Simulation summary

At the HSE06 level, BaSrPdAg [Amm2] (remark: without LO-TO splitting) shows a maximum zone-center phonon frequency (no LO-TO splitting) of 120 1/cm.
At the HSE06 level, Ba4Ge3O10 [I4/mmm, No. 139] (remark: without LO-TO splitting) shows a maximum zone-center phonon frequency (no LO-TO splitting) of 623 1/cm.
At the LDA level, Mg3GaN [Pm-3m] (remark: without LO-TO splitting) shows a maximum zone-center phonon frequency (no LO-TO splitting) of 521 1/cm.
At the HSE06 level, calcium disulfide (CaS2) [Immm, No. 71] (remark: without LO-TO splitting) shows a maximum zone-center phonon frequency (no LO-TO splitting) of 502 1/cm.
At the r²SCAN level, Mn4TiSc [F-43m, No. 216] (remark: doubtful; without LO-TO splitting) shows a maximum zone-center phonon frequency (no LO-TO splitting) of 352 1/cm.
At the r²SCAN level, AlGa3PAs3 [Pmm2, No. 25] ((001) in-plane biaxial strain of +1%) (remark: without LO-TO splitting) shows a maximum zone-center phonon frequency (no LO-TO splitting) of 412 1/cm.
According to PET-MAD-S 1.6 (machine-learned potential), GaAlIn2P2Sb2 [Cm, No. 8] ((010) in-plane biaxial strain of -0.8%) (remark: without LO-TO splitting) has a maximum zone-center phonon frequency (no LO-TO splitting) of 367 1/cm.
According to HSE06, PtNb [P2/m, No. 10] (remark: without LO-TO splitting) has a maximum zone-center phonon frequency (no LO-TO splitting) of 230 1/cm.
At the SevenNet-l3i5 (machine-learned potential) level, ZnSr2Se2F2 [P-4m2, No. 115] (remark: without LO-TO splitting) shows a maximum zone-center phonon frequency (no LO-TO splitting) of 291 1/cm.
At the GGA-PBEsol level, Ni6ZrP4 [P-6m2, No. 187] (remark: without LO-TO splitting) shows a maximum zone-center phonon frequency (no LO-TO splitting) of 419 1/cm.
At the BEEF-vdW level, Cu2TaMg [Fm-3m, No. 225] (remark: without LO-TO splitting) shows a maximum zone-center phonon frequency (no LO-TO splitting) of 289 1/cm.
According to GAM, AlNiRuSc [F-43m, No. 216] (remark: without LO-TO splitting) has a maximum zone-center phonon frequency (no LO-TO splitting) of 314 1/cm.
According to GGA-PBEsol, HgP2 [Pna21] (+0.75% uniaxial strain along [001]) (remark: without LO-TO splitting) has a maximum zone-center phonon frequency (no LO-TO splitting) of 456 1/cm.
At the HSE06 level, AlIn2Y3 [P4/mmm, No. 123] (remark: without LO-TO splitting) shows a maximum zone-center phonon frequency (no LO-TO splitting) of 237 1/cm.
At the GGA-PBEsol level, Ga2NbMg [P4/mmm, No. 123] (remark: without LO-TO splitting) shows a maximum zone-center phonon frequency (no LO-TO splitting) of 317 1/cm.
According to r²SCAN, ZnCuPtW [F-43m, No. 216] (remark: without LO-TO splitting) has a maximum zone-center phonon frequency (no LO-TO splitting) of 179 1/cm.